Computed values

Mg5Bi (R32) was studied in r²SCAN, where its ρλ product along the least favorable axis equals 12.9 ×10⁻¹⁶ Ω m².
Within r²SCAN, IrPt5 (C2/m) is found to have a real part of the relative permittivity at 633 nm of -26 and an imaginary part of the dielectric constant at a wavelength of 633 nm of 24.
Within r²SCAN+rVV10, MgTlNaI₄ (P2₁/m) is found to have a mean atomic volume of 38.4 Å³ per atom.
PtS₆Cl₂ (P1̄) was studied in r²SCAN+rVV10 shifted to the HSE06 gap, where its n∞ equals 2.39, its ε∞ equals 5.72, its index of refraction at 589 nm equals 2.53, its long-wavelength birefringence equals 0.582, its birefringence at a wavelength of 589 nm equals 0.675 and its optical absorption edge at 1 μm⁻¹ (direct transitions only) equals 3.01 eV.
Within r²SCAN, Ga₅Cu₇Zr (Imm2) is found to have a formation energy from the elements of -0.24 eV atom⁻¹.
Within r²SCAN+U+rVV10, VSn₃Br₈ (R3̄m) is found to have a basal-plane hole effective mass of 2.0 m_e and a hole effective mass along the c axis of 3.8 m_e.
Within r²SCAN shifted to the HSE06 gap, Th₂N₂S (P3̄m1) is found to have a theoretical offset of the absorption onset above the band gap of 1.07 eV, an optical absorption edge at 10 μm⁻¹ (direct transitions only) of 3.92 eV, an absorption coefficient at 589 nm from direct transitions of 0.00 per μm and a maximum theoretical PV efficiency for a 0.5-micrometer-thick absorber (direct absorption only) of 2.4 %.
Within r²SCAN+U, CoMgSrF₆ (P3̄1c) is found to have a μ_Co of 2.65 μ_B.
NpNa₂F₈ (I4/mmm) was studied in r²SCAN, where its valence-band effective DOS at 300 K equals 1.3e+21 cm⁻³, its spacing between the uppermost valence band and the next one of like spin equals 1.18 eV and its energy separation between the spin-up and spin-down valence-band maxima equals 1.27 eV.
Pt₆MnZr (P4/mmm) was studied in r²SCAN, where its principal component of the electric field gradient at the zirconium site equals -0.67 ×10²¹ V/m², its asymmetry parameter of the electric field gradient at Zr equals 0.00, its absolute value of eQV_zz/h at the zirconium nucleus equals 2.86 MHz, its highest-frequency Zr NQR line equals 0.859 MHz, its principal component of the electric field gradient at the manganese site equals 0.47 ×10²¹ V/m² and its asymmetry parameter of the electric field gradient at Mn equals 0.00.
Mg3Ir2ZnSi2 (P3m1) was studied in r²SCAN, where its shear modulus of elasticity equals 77.0 GPa, its Young modulus equals 192 GPa, its transverse contraction ratio equals 0.25, its ρ equals 7.49 g/cm3, its B equals 119 GPa and its Ranganathan–Ostoja-Starzewski anisotropy index equals 0.31.
Within r²SCAN+rVV10, C₂₄H₁₂F₈I₂N₆O₂ (P1̄) is found to have a mean atomic volume of 11.4 Å³ per atom.